* monoclinic Y₆GeTe₃S₂ [C2/m, No. 12]: r²SCAN+rVV10 ε2^inter(3 eV) 6.6, ε2^inter(5 eV) 8.1
* rhombohedral MgHf [R3̄m, No. 166]: r2SCAN ε2^inter(0.5 eV) 65, ε2^inter(0.75 eV) 35, ε2^inter(1 eV) 26, ε2^inter(1.25 eV) 38, ε2^inter(1.5 eV) 32, ε2^inter(2 eV) 25
* tetragonal CaLa₂Pt₂ [P4/mbm, No. 127]: r2SCAN ε2^inter(0.5 eV) 63, ε2^inter(0.75 eV) 45, ε2^inter(1 eV) 38, ε2^inter(1.25 eV) 29, ε2^inter(1.5 eV) 24, ε2^inter(2 eV) 9.9
* trigonal MgHf₂P₃ [P3̄m1, No. 164]: r2SCAN ε2^inter(3 eV) 11, ε2^inter(5 eV) 12
* monoclinic Au₆Zn₂In [C2/m, No. 12]: r2SCAN ε2^inter(0.5 eV) 113, ε2^inter(0.75 eV) 55, ε2^inter(1 eV) 44, ε2^inter(1.25 eV) 37, ε2^inter(1.5 eV) 24, ε2^inter(2 eV) 10
* Pt6ZnGa8 [R-3]: r2SCAN ε2^inter(0.5 eV) 34, ε2^inter(0.75 eV) 24, ε2^inter(1 eV) 14, ε2^inter(1.25 eV) 12, ε2^inter(1.5 eV) 9.3, ε2^inter(2 eV) 15
* CaMgNiGe2 [I-4m2]: r2SCAN ε2^inter(0.5 eV) 39, ε2^inter(0.75 eV) 31, ε2^inter(1 eV) 18, ε2^inter(1.25 eV) 14, ε2^inter(1.5 eV) 11, ε2^inter(2 eV) 14
* orthorhombic Rh₅GaAl₂ [Pbam, No. 55]: r2SCAN ε2^inter(3 eV) 14, ε2^inter(5 eV) 5.6
* orthorhombic HfPdAu₂ [Pmmn, No. 59]: r2SCAN ε2^inter(3 eV) 17, ε2^inter(5 eV) 12
* orthorhombic CaAuGaAl [Amm2, No. 38]: r2SCAN ε2^inter(3 eV) 15, ε2^inter(5 eV) 5.0
* tetragonal Hf₂NbRu₅B₂ [P4/mbm, No. 127]: r2SCAN ε2^inter(3 eV) 27, ε2^inter(5 eV) 15
* PrNi [Cmcm]: r2SCAN ε2^inter(0.5 eV) 42, ε2^inter(0.75 eV) 31, ε2^inter(1 eV) 29, ε2^inter(1.25 eV) 25, ε2^inter(1.5 eV) 28, ε2^inter(2 eV) 24
* SrPd5As3 [Cmcm]: r2SCAN ε2^inter(3 eV) 8.5, ε2^inter(5 eV) 6.2
* TaRu3 [P63/mmc]: r2SCAN ε2^inter(3 eV) 28, ε2^inter(5 eV) 13
* YFeAl5 [P4/mmm]: r2SCAN ε2^inter(0.5 eV) 65, ε2^inter(0.75 eV) 43, ε2^inter(1 eV) 36, ε2^inter(1.25 eV) 31, ε2^inter(1.5 eV) 28, ε2^inter(2 eV) 22
* cubic ZrMnCu₄ [F4̄3m, No. 216]: r2SCAN ε2^inter(0.5 eV) 48, ε2^inter(0.75 eV) 56, ε2^inter(1 eV) 37, ε2^inter(1.25 eV) 27, ε2^inter(1.5 eV) 23, ε2^inter(2 eV) 22
* rhombohedral Ca₂Pt₃Ge [R3̄m, No. 166]: r2SCAN ε2^inter(0.5 eV) 72, ε2^inter(0.75 eV) 54, ε2^inter(1 eV) 35, ε2^inter(1.25 eV) 22, ε2^inter(1.5 eV) 19, ε2^inter(2 eV) 16
* orthorhombic TaRuSi [Ima2, No. 46]: r2SCAN ε2^inter(3 eV) 21, ε2^inter(5 eV) 11
* cubic ZrPd₇ [Fm3̄m, No. 225]: r2SCAN ε2^inter(3 eV) 13, ε2^inter(5 eV) 7.8
* orthorhombic ZrPdSi [Pnma, No. 62]: r2SCAN ε2^inter(0.5 eV) 27, ε2^inter(0.75 eV) 29, ε2^inter(1 eV) 33, ε2^inter(1.25 eV) 37, ε2^inter(1.5 eV) 30, ε2^inter(2 eV) 23
* C15 HfFe2 [Fd-3m]: r2SCAN ε2^inter(0.5 eV) 17, ε2^inter(0.75 eV) 32, ε2^inter(1 eV) 37, ε2^inter(1.25 eV) 32, ε2^inter(1.5 eV) 33, ε2^inter(2 eV) 31
* tetragonal La₂Ir₄SnSi₃ [P4̄m2, No. 115]: r2SCAN ε2^inter(3 eV) 11, ε2^inter(5 eV) 9.4
* trigonal ZrAu₆Al₂ [P3̄m1, No. 164]: r2SCAN ε2^inter(0.5 eV) 75, ε2^inter(0.75 eV) 48, ε2^inter(1 eV) 36, ε2^inter(1.25 eV) 29, ε2^inter(1.5 eV) 25, ε2^inter(2 eV) 14
* tetragonal Ca₂AgAu₇ [P4̄m2, No. 115]: r2SCAN ε2^inter(3 eV) 9.1, ε2^inter(5 eV) 5.3
* monoclinic MgSnP [C2/m, No. 12]: r²SCAN+rVV10 ε2^inter(3 eV) 10, ε2^inter(5 eV) 13
* tetragonal Pd₅AgAs [P4/mmm, No. 123]: r2SCAN ε2^inter(3 eV) 13, ε2^inter(5 eV) 5.3
* orthorhombic CaMg₄Rh [Pmma, No. 51]: r2SCAN ε2^inter(3 eV) 6.9, ε2^inter(5 eV) 3.1
* orthorhombic ordered SnAs₀.₅P₀.₅ [Amm2, No. 38]: r2SCAN ε2^inter(3 eV) 22, ε2^inter(5 eV) 9.0
* tetragonal HfTi₂InB [P4/mmm, No. 123]: r2SCAN ε2^inter(3 eV) 16, ε2^inter(5 eV) 11
* rhombohedral Sc₂Ni₃Ge [R3̄m, No. 166]: r2SCAN ε2^inter(0.5 eV) 88, ε2^inter(0.75 eV) 53, ε2^inter(1 eV) 31, ε2^inter(1.25 eV) 26, ε2^inter(1.5 eV) 24, ε2^inter(2 eV) 16
* tetragonal Ti₃Mn₂Pt [P4/mmm, No. 123]: r2SCAN ε2^inter(0.5 eV) 46, ε2^inter(0.75 eV) 37, ε2^inter(1 eV) 41, ε2^inter(1.25 eV) 40, ε2^inter(1.5 eV) 35, ε2^inter(2 eV) 32
* rhombohedral BaRhIrCu [R3m, No. 160]: r2SCAN ε2^inter(0.5 eV) 36, ε2^inter(0.75 eV) 16, ε2^inter(1 eV) 15, ε2^inter(1.25 eV) 15, ε2^inter(1.5 eV) 16, ε2^inter(2 eV) 17